{"compound": "low-density amorphous InGaZnO4 (5.53 g/cm³)", "system": "Ga atom (bonded to 5 O; to 4 O without the defect; 2.60 Å from the defect) at interstitial H (charge -1; as a hydroxyl; nearest metals Ga at 2.6 Å, Ga at 2.7 Å, Zn at 2.8 Å, In at 2.9 Å and In at 3.0 Å)", "method": "LAK on r²SCAN geometries", "remark": "such values missed their lab check; a learned potential made the glass; metals trap two of the electrons, and in HSE06 such forms are almost never as stable as charge +1; includes a lasting rearrangement of the glass", "C_Q(⁷¹Ga) [MHz]": -17.4}